First-principles data

Within r2SCAN+rVV10, Ta(110) in contact with TiO$_{2}$(100) (rutile type) (remark: this method failed a lab check: a work of adhesion's change between two substrates) is found to have a work of separation of 2.41 J/m², a W$_{adh}$ (upper limit 2 × metal surface energy) of 2.41 J/m² and a contact angle θ of 99.0 degrees.

CeO$_{2}$(110) [Fm-3m] on top of CuGaSe$_{2}$(110) [I-42d] was studied in r2SCAN+rVV10, where its work of separation equals 1.33 J/m², its shortest nearest-neighbour distance across the interface equals 1.85 Å and its interfacial dipole shift equals -1.69 eV.

Within r2SCAN+rVV10, ZnSe(110) [F-43m] on top of InPO$_{4}$(112) [Cmcm] is found to have a work of separation of 0.386 J/m², a shortest nearest-neighbour distance across the interface of 1.97 Å and an interfacial dipole shift of -0.391 eV.

Ti$_{2}$AlN(0001) [P6$_{3}$/mmc] on top of Ti$_{5}$Si$_{3}$(10-10) [P6$_{3}$/mcm] was studied in r2SCAN+rVV10, where its work of separation equals 4.60 J/m², its shortest nearest-neighbour distance across the interface equals 2.52 Å and its junction contact potential equals 0.204 eV.

Within r2SCAN+rVV10, Fm-3m Cu(111) on Fm-3m TmN(100), fit 2 (remark: this method failed a lab check: work of separation) is found to have a work of separation of 1.56 J/m².

Within r2SCAN+rVV10, PbI$_{2}$(0001) [P6$_{3}$mc] [4H polytype] on top of GaAs(110) [F-43m], coincidence cell 2 is found to have a work of separation of 0.204 J/m², a shortest nearest-neighbour distance across the interface of 3.81 Å and an interfacial dipole shift of -0.146 eV.

Within r2SCAN+rVV10, Cu(111) [Fm-3m] on top of CaCd$_{2}$Sb$_{2}$(01-11) [P-3m1], coincidence cell 4 (remark: this method failed a lab check: work of separation) is found to have a work of separation of 1.49 J/m².

Within r2SCAN+rVV10, HfMo$_{2}$(111) [Fd-3m] on top of MgAu(111) [Pm-3m] is found to have a work of separation of 3.47 J/m², a shortest nearest-neighbour distance across the interface of 2.76 Å and a junction contact potential of 0.374 eV.

Within r2SCAN+rVV10, Fm-3m HfB12(100) on Fm-3m Cu(100), fit 4 is found to have a work of separation of 3.06 J/m², a shortest nearest-neighbour distance across the interface of 2.09 Å and a junction contact potential of -0.618 eV.

Within r2SCAN+rVV10, Nd$_{2}$O$_{2}$S(0001) [P-3m1] on top of GaAs(111)B [F-43m] is found to have a work of separation of 1.02 J/m², a shortest nearest-neighbour distance across the interface of 1.82 Å and an interfacial dipole shift of -0.772 eV.

Within r2SCAN+rVV10, Ibam SiSe2(100) on P63/mmc WSe2(0001) is found to have a work of separation of 0.161 J/m², a shortest nearest-neighbour distance across the interface of 3.63 Å and an interfacial dipole shift of -0.0615 eV.

Sn(110) [I4$_{1}$/amd] on top of NdSe(100) [Fm-3m] was studied in r2SCAN+rVV10, where its work of separation equals 1.24 J/m², its shortest nearest-neighbour distance across the interface equals 3.17 Å and its junction contact potential equals 2.00 eV.